Simulation summary

Co5Al3 (space group Im-3m, No. 229) by HSE => energy of formation -0.45 eV/atom